Simulation summary

At the HSE06 on r2SCAN geometries level, a Zn atom (bonded to 3 O; 2.56 Å from the defect) at an O vacancy (charge +2; the missing O was bonded to 2 In and 1 Zn; nearest metals In at 2.5 Å, Zn at 2.6 Å, In at 2.7 Å, Ga at 3.3 Å and Ga at 3.6 Å) in underdense amorphous InGaZnO4 of density 4.75 g/cm³ (remark: such values missed their lab check; a learned potential made the glass; the structure isn't a minimum in HSE06; includes a lasting rearrangement of the glass) shows a ⁶⁷Zn quadrupole coupling constant (C_Q) of -55.5 MHz.